{"compound": "Ge vacancy near the Al2O3/Ge(001) interface", "system": "in Ge, d = 4.7 Å from interface 1 (top Ge(001) face/Al2O3), site CN = 4 (Ge)", "method": "HISS", "remark": "one site in one model; shallow levels aren't counted", "most stable defect charge state with the Fermi energy at the top of the germanium valence band [e]": 0.00, "equilibrium charge state at E_F = E_C in Ge [e]": -3}